## m-phase ZrO$_{2}$ (P21/c) with a titanium content of 6.25% of all cations, +1% biaxial strain relative to the polar phase's (111) plane, lowest-energy orientation for this phase, one Zr$_{30}$Ti$_{2}$O$_{64}$ SQS cell
r2SCAN+rVV10 results
crystal density: 6.031 g/cm³
effective frequency of the polar phonons: 333 cm^-1

## rhodium aluminide (Pm$\bar{3}$m, No. 221), randomly distributed Cu_Al substitutional defects, concentration 24% on the aluminum sublattice, 11.8 per 100 sites overall
DFT-PBEsol results
crystal density: 8.88 g/cm³
ΔV/V$_{0}$ vs. the defect-free crystal with equal site count (uncertainty ≥ 0.5 percentage points): -1.2 %